{"formula": "SnSi2O6", "sg": "C222", "xc": "PBE", "formation energy [eV per atom]": -2.3}
{"formula": "ordered Ge0.25Si0.75", "sg": "R3m", "xc": "SevenNet-0 (machine-learned potential)", "volume [Å³ per atom]": 21}
{"formula": "FeCo2MoO6", "sg": "R3", "xc": "PBE+U", "lattice constant a [Å]": 5.138, "lattice constant c [Å]": 14.06}
{"formula": "CuAgCl2", "sg": "P-4m2", "case": "pressure: 4 GPa", "xc": "PBE+D4", "lowest optical phonon at the zone centre (negative if imaginary) [cm⁻¹]": -97.18}
{"formula": "IrRu7Ge2Si6", "sg": "Pm", "xc": "r²SCAN", "formation energy [eV per atom]": -0.5}
{"formula": "ordered Bi2Se1.5Te1.5", "sg": "Pm", "xc": "PET-OMAD-S (machine-learned potential)", "volume [Å³ per atom]": 31}
{"formula": "SrPbTi2O6", "sg": "Pmm2", "xc": "MACE-MPA-0 (machine-learned potential)", "shear modulus (Hill average) [GPa]": 37.24, "Young's modulus (Hill average) [GPa]": 91.53, "Poisson's ratio (Hill average)": 0.229, "longitudinal speed of sound in a polycrystal [km/s]": 4.293, "transverse speed of sound in a polycrystal [km/s]": 2.546, "elastic Debye temperature [K]": 347.8}
{"formula": "SnSi7C8", "sg": "R3m", "xc": "PBE", "hole mass (harmonic mean over directions) [m_e]": 0.622}